Calculated properties

[r2SCAN] rhombohedral Mo2VTi2 (R-3m), (10-14) face: surface formation energy = 2.45 J/m2
[r2SCAN+rVV10] orthorhombic copper germanium telluride (Imm2), (011) face: surface formation energy = 0.54 J/m2
[r2SCAN+rVV10] sulvanite-type copper vanadium telluride, (311) face (remark: may be polar): surface formation energy = 0.69 J/m2
[r2SCAN] CsW2O6 (Fd-3m), (210) surface: surface formation energy = 0.63 J/m2